crystal, space group, case, theory, remark, result
Zn4Ag3, I4/mmm, -, DFT (r2SCAN), -, mean atomic volume 15 Å^3/atom
ε-FeSi-type NiSi, -, "Mg_Si, 1 in 16", DFT (r2SCAN), -, cell length a 4.477 Å; mean distance between the dopant and its 7 nearest neighbours 2.524 Å; volume change per atom 0.821 %
Sc4ZrNi2Bi, Fmmm, "Ag_Bi, 1 in 4", optPBE-vdW, -, electronic DOS in a window of about ±0.4 eV centered on the Fermi energy 1.137 states/eV per atom
Zr3SiGe2, C2/c, -, TPSS, doubtful: it includes the strain energy of another functional's geometry, ΔH_mix relative to ZrSi (Cmcm) and ZrGe (Cmcm) 9.428 meV atom⁻¹
Co4CuAl5, P4/mmm, -, MACE-MPA-0 (machine-learned potential), -, B_0 176 GPa
CdPo, F-43m, "(110) surface, 9.5 Å film", DFT (r2SCAN), -, nearest-neighbor distance averaged over all atoms 2.874 Å; film thickness measured between the outermost atomic centers 7.687 Å; minimum atomic pair distance r_min 2.868 Å
Be2ZnTe3, Cc, "Be_Zn[0], 36-atom cell, from the pure elements", hybrid DFT (HSE06), doubtful: it includes the strain energy of another functional's geometry, formation enthalpy 0.3 eV
Sc8C3Se3O, R-3m, "O_i[0], 30-atom cell", DFT (r2SCAN), -, electronic DOS in a window of about ±0.4 eV centered on the Fermi energy 0.318 states/eV per atom